crystal; space group; system; method; near-Fermi-level density of states (DOS, window half-width ≈ 0.2 eV) [states/eV per atom]
CGeSi₃; C2/m; 16 GPa; OFR2; 0.217